Computed values

Within r2SCAN+rVV10, GaN in the flat-layer P6_3/mmc-type hexagonal structure (planarity imposed), with Be on 8.33% and Hf on 8.33% of cation sites (stress-free, one quasi-random Ga40Be4Hf4N48 cell) (remark: not checked against measurements) is found to have a relative energy with respect to the wurtzite phase of 365.7 meV per formula unit.
layered hexagonal ZnO with its layers held flat and S on 4.17% of the anion sites (stress-free, Zn48O46S2 cell) was studied in r2SCAN+rVV10 (remark: not checked against measurements), where its relative energy with respect to the wurtzite phase equals 131.0 meV per formula unit.